Computed values

G-phase Ni16Sc6Ge7 / DFT (r2SCAN) (remark: the magnetic order is undecided) / net magnetic moment μ: 0.03 Bohr magnetons per atom
lead(II) bromide (space group P6_3/m, #176) / DFT (r2SCAN) / net magnetic moment μ: 0.00 Bohr magnetons per atom
Co9Cu2O11 (space group P-1, #2) / DFT (r2SCAN) / net magnetic moment μ: 0.00 Bohr magnetons per atom
Cu2CsI2Br (space group Cmcm, #63) / r2SCAN+rVV10 / net magnetic moment μ: 0.00 Bohr magnetons per atom
K2NiCr9S16 (space group P-1) / DFT (r2SCAN) (remark: the magnetic order is undecided) / net magnetic moment μ: 0.36 Bohr magnetons per atom
Pd2Sb (space group Cmc21) / DFT (r2SCAN) / net magnetic moment μ: 0.00 Bohr magnetons per atom
Cs2SbICl5 (space group P4/mmm, #123) / HSEsol / net magnetic moment μ: 0.00 Bohr magnetons per atom
FeSr3O4Cl (space group P4/nmm, #129) / DFT (r2SCAN) / net magnetic moment μ: 0.00 Bohr magnetons per atom
AuAgLu2Te4 (space group P2_1, #4) / r2SCAN+rVV10 / net magnetic moment μ: 0.00 Bohr magnetons per atom
Fe2Ac2O3Se2 (space group I4/mmm, #139) / DFT (r2SCAN) / net magnetic moment μ: 0.00 Bohr magnetons per atom
NiU2Sb4 (space group P-4m2, #115) / DFT (PBE) / net magnetic moment μ: 0.00 Bohr magnetons per atom
TiCu3CsS4 (space group P-43m, #215) / r2SCAN+rVV10 / net magnetic moment μ: 0.00 Bohr magnetons per atom